Simulation summary

HfIr3Rh3As4 (Amm2) by PBE => ΔEf -0.34 eV/atom
LiPdSi2 (Cmcm) by PBEsol (remark: doubtful: it includes the strain energy of another functional's geometry) => ΔEf -0.34 eV/atom
Sn5SiGe6 (P31m) by PET-OMat-S (machine-learned potential) => mean atomic volume 28.4 Å³ per atom
ZnCdBi4O12 (Pm), under biaxial strain of -1.6% in the (100) plane by PET-OMat-S+D3(BJ) (machine-learned potential) => mean atomic volume 13.9 Å³ per atom
HfSnSe4, isolated sheet by PBEsol => E_vac − EF 5.81 eV
Ca3Zn4As4 (Immm), external pressure of 10 GPa by PBEsol => a 3.837 Å, b 7.861 Å, lattice constant c 12.88 Å, volumetric mass density 5.826 g/cc, average nearest-neighbour interatomic distance 2.559 Å, shortest As–neighbor distance in the first coordination shell 2.408 Å
ZrTi3O8 (C2/m), under biaxial strain of +1% in the (001) plane by PET-MAD-S 1.6 (machine-learned potential) => mean atomic volume 11.1 Å³ per atom
potassium metaniobate (Pm-3m), under biaxial strain of +2.25% in the (001) plane by CHGNet 0.3.0 (machine-learned potential) => E_strained − E_unstrained 15.60 meV atom⁻¹, avg. in-plane stress (+ = tension) 8.070 GPa
InAlN2 (I-42d), +3.6% biaxial strain in the (001) plane, other dimensions held by PBEsol => average nearest-neighbour interatomic distance 2.012 Å, shortest Al–neighbor distance in the first coordination shell 1.945 Å, maximum distance from Al to its first-shell neighbors 1.945 Å
Sn2Ge5Si5 (P3m1), +3% uniaxial strain along [11-20] by LDA => E_strained − E_unstrained 7.180 meV atom⁻¹, σ_uniaxial (tensile > 0) 3.484 GPa
Mn6PtNiN2 (P4/mmm), under biaxial strain of +1.2% in the (001) plane by r²SCAN+rVV10 => mean atomic volume 10.3 Å³ per atom
Mg2Pb (Fm-3m), +1% uniaxial strain along [110] by PET-OMat-S (machine-learned potential) (remark: without LO-TO splitting) => highest Γ-point phonon frequency 194 cm-1
Co3PdSi8 (C2/m) by PET-OMat-S (machine-learned potential) => bulk modulus K 143 GPa
CuSbF4 (Cmmm), external pressure of 6 GPa by PBEsol => mean atomic volume 13.6 Å³ per atom
TaSi (Cmmm) by PET-OMat-S (machine-learned potential) => ΔEf -0.21 eV/atom
Co2PBr (P-6m2), -0.5% biaxial strain in the (0001) plane by PBEsol (remark: doubtful) => electronic DOS in a window of about ±0.2 eV centered on the Fermi energy 0.490 states/eV per atom